Crystal	System	Method	Remark	Result
clean silicon (111) surface with a 2×2 array of adatoms	neutral In atom on Si's site, 1.54 nm² cell	RPBE//r2SCAN+rVV10	r2SCAN+rVV10 missed its lab check; the reference has a trapped carrier, so it depends on that one's depth	segregation energy from the sixth atomic layer to an adatom's place (negative if favourable) -2.06 eV; segregation energy from the sixth atomic layer to the top atomic layer (a site that bears an adatom) (negative if favourable) -1.22 eV; segregation energy from the sixth atomic layer to the top atomic layer (a threefold site) (negative if favourable) -0.89 eV; ΔE_seg from layer 6 to layer 2, negative when the atom prefers layer 2 -0.67 eV; subsurface segregation energy from layer 6 to layer 3, negative if favored -0.49 eV
clean GaN(000-1)-2×2 with Ga adatoms	neutral Zn atom on Ga's site, 1.05 nm² cell	RPBE//r2SCAN+rVV10	r2SCAN+rVV10 missed its lab check; may include the trapping of the dopant's carrier; the polar slab has an unscreened field	segregation energy from the sixth atomic layer to an adatom's place (negative if favourable) -1.55 eV; ΔE_seg from layer 6 to layer 2, negative when the atom prefers layer 2 -0.74 eV; E_seg(6→4), negative = favourable -0.06 eV